At the r²SCAN+rVV10 with dielectric-dependent hybrid r²SCAN band edges level, CdZnTe2(001) [P-4m2] [zincblende (100)] deposited on InAs(100) [F-43m], fit 3 (remark: not checked against measurements) shows a VBO (CdZnTe2 − InAs) of -0.02 eV and a CBO (CdZnTe2 − InAs) of 1.50 eV.

According to r²SCAN+rVV10, F-43m InAs(110) on I-42d CuInSe2(110) has a VBO (InAs − CuInSe2) of -0.12 eV.